Calculated properties

With DFT (PBEsol), we obtain for Sr2RhCdN (space group P4/mmm) (uniaxial strain ∥ [001]: +1%) a density of states within about 0.2 eV of the Fermi energy of 0.399 states/eV per atom, a strain-induced change in total energy of 1.505 meV per atom and a uniaxial stress σ (positive in tension) of 2.309 GPa.
With DFT-LDA, we obtain for FeTi2Ga2 (space group P4/mbm) a density of states within about 0.2 eV of the Fermi energy of 0.612 states/eV per atom, a spin polarization near the Fermi level of -0.66 % and a highest spin moment of any atom of 1.279 Bohr magnetons.
With rev-vdW-DF2, we obtain for Ba2CoNiSb2 (space group P-6m2) a density of states within about 0.2 eV of the Fermi energy of 1.097 states/eV per atom, a spin polarization near the Fermi level of -34.43 % and a highest spin moment of any atom of 1.032 Bohr magnetons.
With BLYP, we obtain for TiTaNiCu2 (space group P4/nmm) ((110) in-plane biaxial strain of -2.4%) a density of states within about 0.2 eV of the Fermi energy of 0.639 states/eV per atom, a strain-induced change in total energy of 15.86 meV per atom and a ⟨σ∥⟩ (tension positive) of -7.806 GPa.
With LAK, we obtain for MoRu2Ni (space group P4/mmm) a density of states within about 0.2 eV of the Fermi energy of 0.596 states/eV per atom and an average vF of 4.963 10⁵ m/s.
Calculations on Rb3CrTe4 (space group I-43m) (-1.5% biaxial strain in the (001) plane) with DFT-LDA yield a density of states within about 0.2 eV of the Fermi energy of 0.537 states/eV per atom, a spin polarization near the Fermi level of 99.60 % and a highest spin moment of any atom of 1.376 Bohr magnetons.
Calculations on Y2Mn3CoSi4 (space group P-4m2) with PBEsol+SOC yield a density of states within about 0.2 eV of the Fermi energy of 0.717 states/eV per atom, a highest spin moment of any atom of 2.029 Bohr magnetons and a largest magnitude of the atomic orbital moment μL of 0.030 Bohr magnetons.
Calculations on Ta4Fe5Ge (space group P4/mmm) with DFT-LDA yield a density of states within about 0.2 eV of the Fermi energy of 0.793 states/eV per atom, a spin polarization near the Fermi level of 61.14 % and a highest spin moment of any atom of 1.048 Bohr magnetons.